Simulation summary

Q: What does PET-OMat-S (machine-learned potential) give for monoclinic Fe9Al2In10 (space group C2, monoclinic)?
A: The K0 is 87 GPa.

Task: estimate the hybrid DFT (HSE06) result for tetragonal BeCdSe2 (space group I-42d, tetragonal).
Answer: calculated max. energy gap near EF 2.780 eV and calculated E_LUMO − E_HOMO 2.780 eV

Task: estimate the PET-OMat-S (machine-learned potential) result for the (1 0 0) surface plane of monoclinic TaNbGe4 (space group C2/m, monoclinic) (d_slab = 8.5 Å).
Answer: E_surf 1.2 J/m^2

Q: What does DFT-PBEsol give for the (1 1 0) surface plane of tetragonal WIr2In (space group P4/mmm, tetragonal) (d_slab = 16.1 Å)?
A: The D(E) averaged from about 0.2 eV below to about 0.2 eV above EF is 0.508 states/eV per atom.

Q: What does DFT-PBEsol give for trigonal SrYPt2P2 (space group P-3m1, trigonal)?
A: The heat of formation is -1.3 eV/atom.

Task: estimate the hybrid DFT (HSE06) result for Pb incorporated on the vanadium sublattice in corundum-type vanadium trioxide (1 in every 16 substituted).
Answer: substitution energy E_sub 6.4 eV

Q: What does DFT-PBEsol give for cubic AuSb (space group Fm-3m, cubic)?
A: The D(E) averaged from about 0.2 eV below to about 0.2 eV above EF is 0.470 states/eV per atom and the average electron speed at the Fermi level is 12.87 10⁵ m/s.

Task: estimate the PBEsol+DMFT result for Nb6FeSn2 (space group P31m).
Answer: largest paramagnetic-state d-shell local moment at long times 0.196 μ_B and largest instantaneous d-shell magnetic moment 1.790 μ_B

Q: What does DFT (r2SCAN) give for a neutral Sc-on-Ir antisite in ScTiIrNi (space group F-43m) (32-atom cell)?
A: The average outward relaxation of the first-neighbor shell around the defect is 0.100 Å and the largest atomic shift in the host crystal is 0.130 Å.

Q: What does DFT (r2SCAN) give for the (1 1 1) surface plane of cubic VCr (space group Fd-3m, cubic) (d_slab = 10.0 Å)?
A: The D(E) averaged from about 0.2 eV below to about 0.2 eV above EF is 1.098 states/eV per atom.

Task: estimate the hybrid DFT (HSE06) result for the (10-10) surface plane of trigonal ScAgSe2 (space group P-3m1, trigonal) (d_slab = 6.7 Å).
Answer: E_surf 0.5 J/m^2

Task: estimate the BEEF-vdW result for orthorhombic Ta14SiGe (space group Cmmm, orthorhombic) (remark: doubtful: it includes the strain energy of another functional's geometry).
Answer: heat of formation 0.0 eV/atom

Task: estimate the PET-OMat-S (machine-learned potential) result for Co incorporated on the Ir sublattice (site 2 of 2) in hexagonal VCrIr6 (space group P-6m2, hexagonal) (1 in every 18 substituted).
Answer: substitution energy E_sub 0.5 eV

Task: estimate the hybrid DFT (HSE06) result for orthorhombic Rb3AuBr2 (space group Immm, orthorhombic).
Answer: calculated band-gap energy 3.8 eV

Q: What does DD-PBE0 give for orthorhombic Zn4S3Te (space group Amm2, orthorhombic)?
A: The calculated max. energy gap near EF is 1.774 eV and the calculated E_LUMO − E_HOMO is 1.774 eV.

Task: estimate the MGGAC result for a sheet of Zr2TaSnSe8 (space group Pm) (2 layers).
Answer: D(E) averaged from about 0.2 eV below to about 0.2 eV above EF 0.261 states/eV per atom

Q: What does BEEF-vdW give for tetragonal La5Al2Sn (space group I4/mcm, tetragonal)?
A: The D(E) averaged from about 0.4 eV below to about 0.4 eV above EF is 1.201 states/eV per atom.

Task: estimate the BEEF-vdW result for the (1 0 0) surface plane of tetragonal Mn2Ga5 (space group P4/mbm, tetragonal) (d_slab = 8.7 Å) (remark: doubtful: it includes the strain energy of another functional's geometry).
Answer: E_surf 1.0 J/m^2

Q: What does DFT-PBEsol give for a neutral vacancy on the Lu sublattice in rhombohedral YLuSc2O6 (space group R3, rhombohedral) (periodic cell with 40 atoms)?
A: The calculated max. energy gap near EF is 4.302 eV and the calculated E_LUMO − E_HOMO is 0.016 eV.

Q: What does rev-vdW-DF2 give for the (1 0 0) surface plane of monoclinic Ta6Nb5 (space group C2/m, monoclinic) (d_slab = 17.6 Å)?
A: The E_vac − EF is 3.7 eV.

Task: estimate the DFT (r2SCAN) result for Mn substituting for Nb in TiTa4NbC6 (space group Pmm2) (1 in 4).
Answer: substitution energy E_sub 2.1 eV

Q: What does v2-sregTM give for rhombohedral Ti5Ga2N3 (space group R-3m, rhombohedral)?
A: The D(E) averaged from about 0.4 eV below to about 0.4 eV above EF is 0.462 states/eV per atom.

Task: estimate the MACE-MPA-0 (machine-learned potential) result for Ta incorporated on the Pd sublattice in B2 PdCu (1 in every 16 substituted).
Answer: substitution energy E_sub -0.1 eV

Task: estimate the DFT-PBEsol result for Co incorporated on the Pt sublattice in orthorhombic LaIrPtGa2 (space group Cmme, orthorhombic) (1 in every 6 substituted).
Answer: substitution energy E_sub 1.6 eV

Q: What does DFT (r2SCAN) give for a neutral vacancy on the Cs sublattice in tetragonal CsCdCl2Br (space group P4/mmm, tetragonal) (periodic cell with 40 atoms)?
A: The max. atomic spin moment ms is 0.060 μ_B.

Task: estimate the SevenNet-0 (machine-learned potential) result for trigonal Mo2CrRuN4 (space group P3m1, trigonal).
Answer: heat of formation -0.1 eV/atom

Task: estimate the DFT (r2SCAN) result for Mn2Pd4SnSb (space group R-3m).
Answer: D(E) averaged from about 0.4 eV below to about 0.4 eV above EF 0.388 states/eV per atom, spin polarization ratio near the Fermi energy -6.91 % and max. atomic spin moment ms 4.313 μ_B

Task: estimate the MACE-MPA-0 (machine-learned potential) result for Sn incorporated on the Ta sublattice in tetragonal TaNi6Zn (space group P4/mmm, tetragonal) (1 in every 4 substituted).
Answer: substitution energy E_sub 1.2 eV

Q: What does HISS give for the (0 1 0) surface plane of orthorhombic Mg4La2PtPd (space group Amm2, orthorhombic) (d_slab = 4.3 Å) (remark: doubtful)?
A: The D(E) averaged from about 0.2 eV below to about 0.2 eV above EF is 0.487 states/eV per atom.

Q: What does TM give for a neutral Al interstitial in Ga6Al2NP7 (space group Cm) (48-atom cell, from the pure elements) (remark: doubtful: it includes the strain energy of another functional's geometry)?
A: The E_form is 3.3 eV.

Q: What does LDA+SOC give for the (0 1 0) surface plane of orthorhombic URuB4 (space group Cmmm, orthorhombic) (d_slab = 14.0 Å) (remark: doubtful: it includes the strain energy of another functional's geometry)?
A: The E_surf is 3.3 J/m^2.

Task: estimate the DFT-PBEsol result for neutral antisite Rh on the La sublattice in orthorhombic La2Rh3Co2B4 (space group Fmmm, orthorhombic) (33-atom simulation cell, with respect to the elemental phases).
Answer: E_form 2.0 eV